| formula | space group | case | theory | bulk modulus [GPa] |
|---|---|---|---|---|
| AgNiPd6 | P4/mmm | - | EAM (force field) | 176 |
| ZnGaSnBi3 | Imm2 | - | PET-OMAD-S (machine-learned potential) | 39 |
| CoRu5W2 | Amm2 | - | GGA-PBEsol | 334 |
| Ga2In4Sb3As3 | P-4m2 | - | GGA-PBEsol | 51 |
| TeAsI | P3m1 | - | rev-vdW-DF2 | 25 |
| Sr4ZnCdPb4O2S12 | P-4 | - | HSE06 hybrid DFT | 39 |
| ZrRuCoAl | F-43m | - | GGA-PBEsol | 195 |
| Cu3Au4Pt | Pmmm | at the lattice parameters of NiAu4Cu3 | GGA-PBEsol | 236 |
| NiInSb | F-43m | - | GGA-PBEsol | 97 |
| Ag4SbBi | F-43m | - | HSE06 hybrid DFT | 76 |
| AuSr2O2I | R-3m | - | GGA-PBEsol | 49 |
| HfAlGe | Cmcm | - | PET-OMat-S (machine-learned potential) | 108 |
| Zn8La2SrBa5 | I4/mmm | - | PET-MAD-S 1.6 (machine-learned potential) | 29 |
| Sn3Si6C | Imm2 | - | PET-OMAD-S (machine-learned potential) | 78 |
| SnAu2Lu | Fm-3m | - | MACE-MPA-0 (machine-learned potential) | 95 |
| AlLiNiSc | F-43m | - | BEEF-vdW | 88 |
| Co2ZrSi2 | I4/mmm | - | r2SCAN meta-GGA | 200 |
| Sn6AuCu3 | R-3m | - | GGA-PBEsol | 81 |
| Au3Pd4Mo | I4/mmm | - | PET-OMat-S (machine-learned potential) | 162 |
| ScHf2N | P63/mmc | - | GGA-PBEsol | 126 |
| In3Li | Pm-3m | - | r2SCAN meta-GGA | 41 |
| CrMoO6 | P4/mmm | - | SevenNet-l3i5 (machine-learned potential) | 155 |
| Lu4Te3S4 | C2/m | - | PET-OMat-S (machine-learned potential) | 54 |
| Bi4Cu2Mg2Ba3 | P-3m1 | - | GGA-PBEsol | 40 |